DFT results

According to GGA-PBE, GeSi3O8 [C2/m] has a directionally averaged hole effective mass (harmonic mean) of 1.311 m0.

According to r2SCAN+rVV10, ZnSnO2 [P4mm] has a directionally averaged hole effective mass (harmonic mean) of 0.862 m0.